Simulation summary

diamond-cubic Ge, indium–indium defect pair (In_Ge–In_Ge) | HSE06 | (0/-) thermodynamic transition level above the valence band edge: 0.27 eV | (0/-) thermodynamic transition level below the conduction band edge: 0.48 eV | (-/2-) thermodynamic transition level above the valence band edge: 0.56 eV | (-/2-) thermodynamic transition level below the conduction band edge: 0.18 eV
tetragonal GeO2, hydrogen–antimony defect pair (H_i–Sb_Ge) | r2SCAN (remark: at or just beyond a band edge in HSE06) | (2+/0) thermodynamic transition level above the valence band edge: 2.85 eV
m-HfO2, titanium–strontium defect pair (Ti_Hf–Sr_Hf) | r2SCAN | (2-/3-) thermodynamic transition level above the valence band edge: 3.95 eV
BiMg3N [Pm-3m], tellurium at the bismuth position | r2SCAN with HSE06 band edges | (+/0) thermodynamic transition level above the valence band edge: 1.26 eV | (+/0) thermodynamic transition level below the conduction band edge: 0.00 eV